First-principles data

## Cu [Fm-3m], interstitial B paired with Ag substituting for Cu, 108-atom host supercell
PBEsol on rescaled r2SCAN geometries results
remark: not checked against measurements; the lone B has another site of nearly the same energy
binding energy (most stable structure identified, positive for attraction and negative for repulsion): 0.100 eV